(110)-oriented PtNiSb4 surface (space group P2/m), t_film = 9.5 Å by r²SCAN+rVV10 -> work function 4.73 eV
Ni3S2 (space group R32), (0001) surface, 4.7 Å film by DFT-LDA -> work function 5.60 eV
(100)-oriented YMn2PN surface (space group Cmcm), t_film = 7.1 Å by DFT-LDA -> work function 3.72 eV
MgLa3Al, film with its surfaces parallel to the (001) planes, ~11 Å slab cut parallel to {110} of the tetragonal parent structure, with Lu occupying the outermost La sites by HSE06 hybrid DFT -> work function 3.47 eV
Pt2GaSi (space group P21/m), (001) surface, 6.2 Å film by DFT-LDA -> work function 4.20 eV
(11-20)-oriented Zr2Ti2C3N surface (space group R-3m), t_film = 7.9 Å by DFT-LDA -> work function 3.50 eV
VCo3 (space group Pm-3m), (111) surface, 8.0 Å film by GGA-PBEsol (remark: doubtful) -> work function 5.18 eV
(001)-oriented Pd3AuSn surface (space group C2/c), t_film = 9.2 Å by HSE06 hybrid DFT -> work function 4.88 eV
TiV6Mo5, (010) film, about 13 Å thick ({110} on the underlying cubic axes), with Mn for the outermost V by r2SCAN meta-GGA (remark: doubtful) -> work function 4.48 eV
NbSn3S8 (space group C2/m), 2D form, 1 layer thick by rVV10 (remark: doubtful) -> work function 5.88 eV
(100)-oriented Mg5LaY2 surface (space group I4/mmm), t_film = 7.9 Å by r2SCAN meta-GGA -> work function 3.52 eV
Au2InSn, film with its surfaces parallel to the (11-20) planes, slab thickness of about 8 Å, indexed in the ordered cell, In atoms nearest the surface replaced with Ag by r2SCAN meta-GGA -> work function 4.47 eV
(010)-oriented Ta2NbP surface (space group Cmcm), t_film = 4.8 Å by GGA-PBEsol -> work function 4.38 eV
(001)-oriented TiNbSi4 surface (space group C2/m), t_film = 7.2 Å by r2SCAN meta-GGA -> work function 4.41 eV
HfPt8 (space group I4/mmm), (100) surface, 4.2 Å film by HSE06 hybrid DFT -> work function 5.25 eV
La2Cu2Ga (space group Immm), (100) surface, 4.3 Å film by HSE06 hybrid DFT -> work function 2.82 eV
Cr2Rh5, (001) film, about 10 Å thick ({11-23} on the underlying hexagonal axes) by GGA-PBEsol -> work function 4.56 eV
(10-10)-oriented SrCu3Si2 surface (space group P63/mmc), t_film = 3.5 Å by r2SCAN meta-GGA -> work function 3.53 eV
CaAu2GaAl, film with its surfaces parallel to the (100) planes, thickness of about 8 Å, with substitution of the outermost Al by Mg by HSEsol+SOC -> work function 3.66 eV
(001)-oriented Zr5Te4 surface (space group I4/m), t_film = 7.6 Å by HSE06 hybrid DFT -> work function 3.60 eV
TiMnIrZn (space group F-43m), (110) surface, 6.3 Å film by r²SCAN+rVV10 (remark: doubtful) -> work function 4.68 eV
(110)-oriented NbCr surface (space group Pm-3m), t_film = 4.3 Å by rVV10 -> work function 4.61 eV
(10-10)-oriented Y2IrGa3 surface (space group P63/mmc), t_film = 14.1 Å by r²SCAN+SOC -> work function 3.12 eV
MoRh2Co (space group I4/mmm), (100) surface, 7.5 Å film by r²SCAN+rVV10 -> work function 4.78 eV